Cu2GaScO4 (#164) by LDA+U => volume 11.5 Å³ per atom
Ir3Ni (#166) by TM => density of states within about 0.2 eV of the Fermi level 1.191 states/eV per atom, mean Fermi velocity 4.341 10⁵ m/s, spin polarisation near the Fermi level -13.12 %, largest spin moment on one atom 0.304 μB
Ga3AlP2SbAs (#1), at 4 GPa by optB88-vdW => calculated smallest direct gap 0.417 eV
Na2AlH5 (#123) by RPA@r²SCAN => formation energy -0.23 eV per atom
La4Te3 (#166) by LDA => volume 34.1 Å³ per atom
Ag2CuAl2 (C2/m) by PET-OMat-S (machine-learned potential) => bulk modulus 96 GPa
Au2InGa2 (#194), uniaxial strain ∥ [0001]: +1% by GGA-PBEsol => density of states within about 0.2 eV of the Fermi level 0.322 states/eV per atom, energy relative to the unstrained cell 0.699 meV/atom, uniaxial stress, positive in tension 1.234 GPa
PdNiCuSn (Pmmm) by GGA-PBEsol => bulk modulus 169 GPa
V7Pd9 (I4/mmm) by HISS => calculated band gap 0.00 eV
NbNi2CoAl2 (Pmma) by r²SCAN+rVV10 => density of states within about 0.4 eV of the Fermi level 0.621 states/eV per atom
Zn2HfSiO6 (#146) by GGA-PBEsol => static dielectric constant 28.2
TiSnSe4O12 (#2) by MACE-MPA-0 (machine-learned potential) => bulk modulus 36 GPa